DFT results

La5P4S in I4/mmm, (110) surface, 11.9 Å film
functional: DFT-PBEsol
work function: 3.18 eV

Ni$_{6}$Co$_{4}$CuAl in Imm2
functional: EAM (force field)
transverse speed of sound in a polycrystal: 2.766 km/s
elastic Debye temperature: 409.6 K

In$_{4}$GaTe$_{3}$Se$_{2}$(010) surface in R3m, thickness t = 8.4 Å
functional: mBEEF
work function: 4.76 eV

epsilon-tetramanganese nitride
functional: PBEsol+DMFT
largest lasting moment of a d shell in the paramagnet: 3.868 μB
largest instantaneous moment of a d shell: 3.958 μB

Pt$_{5}$Au in P4/mmm, nickel incorporated on the platinum sublattice (Ni$_\text{Pt}$) (site 3 of 3), with 20% nickel
functional: DFT (LDA)
density of states within about 0.4 eV of the Fermi level: 1.378 states/eV per atom
spin polarisation near the Fermi level: -12.60 %
largest spin moment on one atom: 0.569 μB

gallium sesquitelluride (Ga$_{2}$Te$_{3}$) in I4$_{1}$md, silicon incorporated on the gallium sublattice (Si$_\text{Ga}$), sublattice concentration 1/12
functional: DFT-r2SCAN
lattice constant a: 7.775 Å
lattice constant c: 11.79 Å
mean distance from the doped site to its 4 nearest neighbours: 2.609 Å
change in volume per atom: -0.372 %

SrBi$_{2}$Al$_{2}$O$_{7}$ in R32, germanium incorporated on the aluminum sublattice (Ge$_\text{Al}$), sublattice concentration 1/8
functional: DFT-PBEsol
computed widest gap near the Fermi level: 2.966 eV
computed gap between filled and empty levels: 0.000 eV

K2NiF4-type calcium orthosilicate(001) surface in I4/mmm, thickness t = 5.8 Å
functional: DFT-HSE06
computed smallest direct gap: 4.297 eV